DFT results

## RuBiTe [P21/c]
DFT-r2SCAN results
CBM effective mass: 0.50 mₑ

## Li5NI2 [Immm]
DFT-r2SCAN results
CBM effective mass: 0.44 mₑ

## TlAsO3 [P-31c]
r²SCAN+rVV10 results
CBM effective mass: 0.64 mₑ

## CdAg2SiSe3S [Cm]
r²SCAN+rVV10 results
CBM effective mass: 0.16 mₑ

## Cs2CuFeBr6 [I4/mmm]
r²SCAN+U+rVV10 results
CBM effective mass: 0.71 mₑ

## LiIO4 [P21/c]
DFT-r2SCAN results
CBM effective mass: 0.73 mₑ

## La2RbBr6 [C2/m]
r²SCAN+rVV10 results
CBM effective mass: 0.54 mₑ

## ordered Rb0.5Na0.5InBr2 [P2/m]
r²SCAN+rVV10 results
CBM effective mass: 0.67 mₑ

## MgMn4Si8O22 [P1]
r²SCAN+U results
CBM effective mass: 11.00 mₑ

## clinopyroxene MnNaGe2O6
r²SCAN+U results
CBM effective mass: 1.90 mₑ

## CdHg2Se3 [Cc]
HSE06+SOC results
CBM effective mass: 0.04 mₑ

## PdCs2H4F10 [P21/c]
DFT-r2SCAN results
CBM effective mass: 5.90 mₑ

## ZnBaP2O7 [P-1]
DFT-r2SCAN results
CBM effective mass: 0.55 mₑ

## Ba2OF2 [P42/mcm]
DFT-r2SCAN results
CBM effective mass: 0.65 mₑ

## FeNa4I6F [F-43m]
r²SCAN+U+rVV10 results
CBM effective mass: 1.80 mₑ

## CoAgF3 [C2/m]
r²SCAN+U results
CBM effective mass: 0.59 mₑ

## MnNiO2F2 [P2/c]
r²SCAN+U results
CBM effective mass: 7.70 mₑ

## Cm2O2(SO4) [C2/c]
DFT-r2SCAN results
CBM effective mass: 8.20 mₑ

## CdBaOS [P63mc]
DFT-r2SCAN results
CBM effective mass: 0.29 mₑ

## CuAg2F4 [Cmmm]
DFT-r2SCAN results
CBM effective mass: 5.60 mₑ

## SnInScF6 [P3m1]
r²SCAN+rVV10 results
CBM effective mass: 1.10 mₑ

## UCrS4 [P2/m]
r²SCAN+rVV10 results
CBM effective mass: 6.30 mₑ

## Li2CaCeTe4 [P2/m]
r²SCAN+rVV10 results
CBM effective mass: 42.00 mₑ

## AgNa4At5 [R-3m]
r²SCAN+rVV10 results
CBM effective mass: 0.21 mₑ

## PtFeHf2Sb2 [I-42d]
DFT-r2SCAN results
CBM effective mass: 2.10 mₑ

## GaKS2 [C2/c]
DFT-r2SCAN results
CBM effective mass: 0.34 mₑ

## RhBaF5 [C2/c]
DFT-r2SCAN results
CBM effective mass: 1.50 mₑ

## Pu2CeK3Se6 [C2/m]
r²SCAN+rVV10 results
CBM effective mass: 17.00 mₑ

## Al2MgBa2As4 [C2/m]
r²SCAN+rVV10 results
CBM effective mass: 0.34 mₑ

## MnCuLiCl4 [Imma]
r²SCAN+U results
CBM effective mass: 1.20 mₑ

## CdLiRbS2 [I-4m2]
r²SCAN+rVV10 results
CBM effective mass: 0.28 mₑ

## Pt2PdNiO6 [Cmmm]
r²SCAN+U results
CBM effective mass: 1.90 mₑ